HfTi3Mn4 in P4/mmm was studied in r²SCAN, where its sizes of spin moments (with spin-orbit coupling, Hf) equals 0.42 μB, its sizes of spin moments (with spin-orbit coupling, Mn) equals 2.89 μB and its net spin moment (with spin-orbit coupling) equals 6.00 μB per formula unit.

Within r²SCAN, HfNbMnFe in P4mm is found to have a sizes of spin moments (with spin-orbit coupling, Nb) of 0.19 μB and a sizes of spin moments (with spin-orbit coupling, Fe) of 1.20 μB.

Cs2PuTa3O12 in R-3m was studied in r2SCAN+U, where its sizes of spin moments (with spin-orbit coupling, Pu) equals 1.15 μB.

Within r2SCAN+rVV10, Cs2Ce2NpS6 in C2/m is found to have a sizes of spin moments (with spin-orbit coupling, Ce) of 0.93 μB, a sizes of spin moments (with spin-orbit coupling, Np) of 2.85 μB and a net spin moment (with spin-orbit coupling) of 4.85 μB per formula unit.

VSb2 in I4/mcm was studied in r²SCAN, where its sizes of spin moments (with spin-orbit coupling, V) equals 2.15 μB.

Mn2VSn in Fm-3m was studied in r²SCAN, where its sizes of spin moments (with spin-orbit coupling, Mn) equals 3.71 μB, its sizes of spin moments (with spin-orbit coupling, V) equals 2.18 μB and its net spin moment (with spin-orbit coupling) equals 4.99 μB per formula unit.

UCm4O10 in I4/m was studied in r²SCAN, where its sizes of spin moments (with spin-orbit coupling, U) equals 0.21 μB, its sizes of spin moments (with spin-orbit coupling, Cm) equals 5.90 μB and its net spin moment (with spin-orbit coupling) equals 25.28 μB per formula unit.

Rb2Ni2PuS4 in C2/m was studied in r²SCAN, where its sizes of spin moments (with spin-orbit coupling, Ni) equals 1.05 μB, its sizes of spin moments (with spin-orbit coupling, Pu) equals 4.29 μB, its sizes of spin moments (with spin-orbit coupling, S) equals 0.12 μB and its net spin moment (with spin-orbit coupling) equals 1.86 μB per formula unit.

Within r2SCAN+rVV10, ReOF4 in C2/c is found to have a sizes of spin moments (with spin-orbit coupling, Re) of 0.33 μB.

Within r2SCAN+rVV10, NaPuSn2Br8 in P-1 is found to have a sizes of spin moments (with spin-orbit coupling, Pu) of 4.63 μB and a net spin moment (with spin-orbit coupling) of 4.85 μB per formula unit.

Within r2SCAN+rVV10, Rb2Ni2UTe4 in P-1 is found to have a sizes of spin moments (with spin-orbit coupling, Ni) of 0.85 μB and a sizes of spin moments (with spin-orbit coupling, U) of 2.10 μB.

Within r²SCAN, NbMnCoPt in Pmmm is found to have a sizes of spin moments (with spin-orbit coupling, Nb) of 0.73 μB, a sizes of spin moments (with spin-orbit coupling, Mn) of 3.14 μB, a sizes of spin moments (with spin-orbit coupling, Co) of 0.93 μB and a net spin moment (with spin-orbit coupling) of 2.90 μB per formula unit.

PuFeH5 in Immm was studied in r²SCAN, where its sizes of spin moments (with spin-orbit coupling, Pu) equals 4.05 μB, its sizes of spin moments (with spin-orbit coupling, Fe) equals 0.35 μB and its net spin moment (with spin-orbit coupling) equals 4.23 μB per formula unit.

Rb2Pd4U6Se17 in P4/mnc was studied in r2SCAN+rVV10, where its sizes of spin moments (with spin-orbit coupling, U) equals 1.82 μB and its net spin moment (with spin-orbit coupling) equals 11.37 μB per formula unit.

Within r²SCAN, PbCrSeO6 in C2 is found to have a sizes of spin moments (with spin-orbit coupling, Cr) of 1.61 μB.

Within r2SCAN+rVV10, Ce2AuS4 in C2/m is found to have a sizes of spin moments (with spin-orbit coupling, Ce) of 0.57 μB.

Within r2SCAN+U, CrPoO2 in R-3m is found to have a sizes of spin moments (with spin-orbit coupling, Cr) of 2.58 μB and a net spin moment (with spin-orbit coupling) of 3.05 μB per formula unit.

Within r²SCAN, Gd2W2O9 in Pbcn is found to have a sizes of spin moments (with spin-orbit coupling, Gd) of 6.80 μB.

Within r2SCAN+rVV10, Ce2NiBi4 in P-4m2 is found to have a sizes of spin moments (with spin-orbit coupling, Ce) of 0.88 μB.

LaAmO4 in R-3m was studied in r²SCAN, where its sizes of spin moments (with spin-orbit coupling, Am) equals 3.95 μB and its net spin moment (with spin-orbit coupling) equals 3.86 μB per formula unit.

Tl2MgUTe4 in P2/m was studied in r2SCAN+rVV10, where its sizes of spin moments (with spin-orbit coupling, U) equals 2.08 μB.

Tl2PbFeBr6 in P-1 was studied in r2SCAN+U+rVV10, where its sizes of spin moments (with spin-orbit coupling, Fe) equals 3.61 μB.

Within r2SCAN+rVV10, OsCl2F2 in Cmmm is found to have a sizes of spin moments (with spin-orbit coupling, Os) of 0.86 μB and a sizes of spin moments (with spin-orbit coupling, F) of 0.16 μB.

Within r²SCAN, TiPtZn in P-62m is found to have a sizes of spin moments (with spin-orbit coupling, Ti) of 0.45 μB and a net spin moment (with spin-orbit coupling) of 0.57 μB per formula unit.